Calculated properties

We ran rev-vdW-DF2 on CoI2 on Co(0001) (remark: this method missed its lab check) and found that its E_ads (negative if bound) is -4.23 eV and its formation energy, ΔE_form, using solid Co, HI gas and H2 gas as references is -3.15 eV.

When wurtzite GaN with Zn on 16.7% of the cation sites and Zr on 16.7% of the cation sites ((0001) film at +2% biaxial strain, one quasi-random Ga32Zn8Zr8N48 cell) is calculated with r2SCAN+rVV10, the average Z*_Born(Ga) for directions perpendicular to c is 2.75 e, the mean Z*_∥(Ga), parallel to c is 2.85 e, the average Z*_Born(Zn) for directions perpendicular to c is 1.96 e, the mean Z*_∥(Zn), parallel to c is 2.05 e, the average Z*_Born(Zr) for directions perpendicular to c is 3.88 e and the mean Z*_∥(Zr), parallel to c is 4.54 e.

When a Si vacancy near the interface of SiO2 on Si(001) under 1.5% biaxial compression (2.1 Å into the Si from interface 1, at a site bonded to 4 Si) is calculated with HSE06 hybrid DFT (remark: one site in one model), the net spin polarization N↑ − N↓ in charge state -1 is 1 μ_B, the minimum silicon–silicon separation across the vacancy in the -1 charge state is 2.61 Å and the largest atomic Hirshfeld spin population, on Si, charge state -1 is 0.43 μ_B.

When a C atom (in C5HF6O2; bonded to O and 2 C; one of 2 alike) of reacted hexafluoroacetylacetone (enol) (split into C5HF6O2 (on Ti) and H (on O)) on bare anatase TiO2(101) (coverage 0.86 per nm²) is calculated with r2SCAN+rVV10 (remark: other products may be lower), the d(C–O) is 1.26 Å, the minimum bond distance r_min(C–C) is 1.39 Å, the max. C-C bond distance is 1.54 Å and the z − z(top heavy atom of the adsorbate-free surface) is 2.3 Å.

We ran RPBE//rev-vdW-DF2 on Al(CH3)Cl2 adsorbed on Mo(321) (remark: the same calculation in rev-vdW-DF2 missed its lab check; some starts fell apart, so it may be short-lived) and found that its E_ads (negative if bound) is -1.82 eV and its ΔE_form (ref. Al(s), CH4(g), HCl(g), H2(g)) is -3.24 eV.

We ran r2SCAN meta-GGA on an O atom (bonded to 2 In and 1 Ga; 2.17 Å from the defect) at interstitial H (charge +1; as a hydroxyl; nearest metals In at 2.4 Å, In at 2.6 Å, Ga at 2.9 Å, Ga at 3.0 Å and Zn at 3.2 Å) in underdense amorphous InGaZnO4 of density 5.24 g/cm³ (remark: such values missed their lab check; a learned potential made the glass) and found that its electric quadrupole coupling constant C_Q of the O-17 nucleus is -3.19 MHz and its asymmetry parameter η of the electric field gradient tensor is 0.78.

We ran transition-state theory with Eckart tunneling on r2SCAN-D4//ωB97X-D3(BJ) on the reaction of B(CH3)3 with HCOOH to form B(CH3)2(OCHO) and CH4 in the gas phase (remark: the same calculation in ωB97M-V missed its lab check on rates) and found that its log₁₀ of the second-order rate constant (cm³ molecule⁻¹ s⁻¹) in the infinite-pressure limit at 100 °C is -18.4, its log₁₀ of the second-order rate constant (cm³ molecule⁻¹ s⁻¹) in the infinite-pressure limit at 200 °C is -17.8, its log₁₀ of the second-order rate constant (cm³ molecule⁻¹ s⁻¹) in the infinite-pressure limit at 300 °C is -17.3 and its log₁₀ of the second-order rate constant (cm³ molecule⁻¹ s⁻¹) in the infinite-pressure limit at 400 °C is -16.9.

We ran rev-vdW-DF2 on a coherent epitaxial Cu film on Mo(100) (remark: the same calculation in r2SCAN+rVV10 missed its lab check on wetting) and found that its energy per atom to add ML 1, referenced to strain-free bulk metal (negative if wetting) is -0.34 eV, its ΔE per atom for adding monolayer 2 from unstrained bulk metal is -0.15 eV, its ΔE per atom for adding monolayer 3 from unstrained bulk metal is 0.16 eV, its surface energy change Δγ at 1 ML, with the film metal referenced to its bulk is -0.55 J/m², its adsorption energy per atom of the first monolayer, free-atom reference (positive = exothermic) is 3.94 eV and its first-monolayer subsurface energy relative to the surface overlayer, per atom (negative if burial is favoured) is 1.28 eV.

We ran ωB97M-V//ωB97X-D3(BJ) on gaseous GaHEt2 (name: diethylhydridogallium) and found that its cation relaxation energy (E_relaxed − E_neutral geometry) is -0.79 eV.

We ran r2SCAN+rVV10 on the reaction Si2H6(g) → Si2H5* + H* (dissociative adsorption) at the two atoms of one dimer (bare Si and bare Si) on otherwise bare Ge(001)-2×1 surface with a full top layer of Si atoms (2.56 nm² slab cell) and found that its Si-Si internuclear distance across the new bond in the optimized product structure is 2.35 Å and its H-Si bond length of the newly formed bond in the product is 1.49 Å.

We ran scalar-relativistic MP2 on an isolated pair of neutral Mn and Ga atoms (lowest electronic state found, relative to the separate atoms) (remark: not checked against measurements) and found that its interatomic potential at 1.3 Å is 23.56 eV, its interatomic potential at 1.4 Å is 17.29 eV, its interatomic potential at 1.5 Å is 11.55 eV, its interatomic potential at 1.6 Å is 7.783 eV, its interatomic potential at 1.8 Å is 3.637 eV and its interatomic potential at 2 Å is 1.834 eV.

We ran scalar-relativistic PBE0 on an isolated pair of neutral Li and Zn atoms (lowest electronic state found, head-on collision, by centre-of-mass energy) (remark: not checked against measurements) and found that its distance of closest approach at 1000 eV is 0.266 Å and its distance of closest approach at 3000 eV is 0.1576 Å.

We ran ωB97X-D3(BJ) on gaseous IrF⁻ (quartet, anion of: iridium monofluoride) and found that its net Hirshfeld charge on the Ir atom is -0.58 e, its net Hirshfeld charge on the F atom is -0.42 e, its Hirshfeld spin population on the Ir atom is 2.82 and its Hirshfeld spin population on the F atom is 0.18.

When P on N's site next to interstitial H in wurtzite GaN in P63mc (charge -1, Cs symmetry, local vibrational mode: the 3rd highest of 3) is calculated with HSE06 at r2SCAN's lattice, the mode frequency (harmonic) is 1222 cm-1.

We ran r2SCAN+rVV10 on a monoclinic P21/c ZrO2 (001) film sandwiched between short-circuited Ru(0001) electrodes (8 cation planes thick, clamped to the polar phase's lattice, twofold axis a along the polar phase's long axis, hcp Ru strained to fit the film, abrupt single-domain model, planes counted from an interface, mean of both sides) (remark: not checked against measurements; the electrode is strained by up to 5.5%) and found that its mean QTAIM charge of the cations in cation plane 1 is 2.49 e, its mean QTAIM charge of the cations in cation plane 2 is 2.67 e, its mean QTAIM charge of the cations in cation plane 3 is 2.67 e and its mean QTAIM charge of the cations in cation plane 4 is 2.67 e.

When dissociative ionization of gaseous OsH by electron impact to give Os + H⁺ + 2 e⁻ is calculated with CCSD(T)//ωB97X-D3(BJ) (remark: not checked against measurements), the 0 K thermochemical threshold energy is 16.09 eV.

When randomly distributed Ta_Al substitutional defects in tetragonal TaAl3 in I4/mmm (D0₂₂ structure, 6.2 defects per 100 lattice sites, i.e. 8% of the Al sublattice) is calculated with DFT (PBEsol), the minimum Ta–Ta nearest-neighbor distance is 2.64 Å, the d_min(Ta–Al) is 2.67 Å and the minimum Al–Al nearest-neighbor distance is 2.66 Å.

We ran RPBE//rev-vdW-DF2 on orthorhombic Ni2Si (100) in Pnma (outer planes as cut: Ni/Ni/Si/Si at depths of 0.0/0.6/0.9/1.2 Å, axes: 5.0 × 3.7 × 7.0 Å) (remark: not checked against measurements) and found that its surface formation energy is 1.6 J/m².

We ran B2GP-PLYP-D3(BJ)//ωB97X-D3(BJ) on the gas-phase dissociative ionization e⁻ + Mg(NEt2)(OH) → Mg(OH)⁺ + NEt2 + 2 e⁻ (remark: not checked against measurements) and found that its 0 K thermochemical threshold energy is 10.46 eV.

We ran HISS on nitrogen substituting for oxygen in amorphous indium gallium zinc oxide (In:Ga:Zn = 1:1:2) (oxygen position formerly bound to two zinc atoms at 1.94 and 2.00 Å, indium at 2.12 Å and gallium at 2.14 Å) (remark: a learned potential made the glass; not checked against measurements, and a related check on crystals missed; a single hole may be bound too weakly; one site in one model) and found that its correlation energy U is 0.11 eV.

We ran rev-vdW-DF2//r2SCAN+rVV10 on the removal of one surface atom as SiBr(g) on initially bare Si(100), with buckled dimers (p(2×2)), after adsorbing 1.7 HBr per nm² (1.18 nm² cell) (remark: not checked against measurements; an upper bound) and found that its removal energy at the easiest site found, with any ligands taken from the surface is 5.86 eV.

When the aqueous cleavage of the In-O bond of In(OH)F(H2O)-OIn(OH)2(H2O) (a cluster model of In2O3) by H3PO4 (3 further explicit waters, etchant at 1 mol/L, a path on which the metal first binds the new group) is calculated with PBE0-D3(BJ)/SMD//B3LYP-D4 (remark: this method missed its lab check; includes the metal's uptake of water; the metal may hold too few waters; forms with a further bridge, which can be much lower, were left out), the ΔG of the reactant complex vs. separated reactants (25 °C) is -81.1 kJ mol⁻¹, the G_rel of the 1st TS (forming In–O bond, 25 °C, zero at separated reactants) is -66.9 kJ mol⁻¹, the Gibbs energy with respect to the infinitely separated reactants of the intermediate with the bond intact and a new group other than water coordinated to the metal at 25 °C is -102.3 kJ mol⁻¹, the Gibbs free energy of TS2 (In–O bond cleavage) relative to the separated reactants at 25 °C is -64.3 kJ mol⁻¹ and the Gibbs energy ΔG of the post-reactive complex relative to the reactants at infinite separation (25 °C) is -77.7 kJ mol⁻¹.

When a C atom (bonded to 2 F, and to O and Mg of the surface) of intact adsorbed CF2 on pristine MgO(100) (surface coverage 0.71 nm⁻²) is calculated with r2SCAN ΔSCF on r2SCAN+rVV10 geometries (remark: not checked against measurements; at best metastable, as a reacted form is lower), the C 1s BE shift from C with 2 bonded F neighbors in CF2 vapor is -5.17 eV, the initial-state term of ΔE_B(C 1s) relative to C attached to 2 F in CF2 gas is -2.48 eV and the screening term in ΔE_B(C 1s) relative to C bound to 2 F in CF2(g) is -2.69 eV.

When a Si dangling bond (backed by three Si, a model of the Pb1 centre) near the interface of Si4O5N2 on (001) silicon (1.0 Å into the Si from interface 2, total charge 0, reaction: Si-H → bare Si + H in a nearby bond) is calculated with HSE06 + transition-state theory with a kT/h prefactor (remark: one path at one site in one model; this method missed its lab check), the log10(k_f/s⁻¹) with zero-point energy correction at 125 °C is -17.9 and the log10(k_f/s⁻¹) with zero-point energy correction at 400 °C is -5.1.